InNaTe2 in I-42d, tetragonal was studied in r²SCAN+rVV10, where its energy of formation equals -0.71 eV per atom.
Within r²SCANh, Ti2Sc2O7 in C2/m, monoclinic is found to have a static permittivity of 14.5.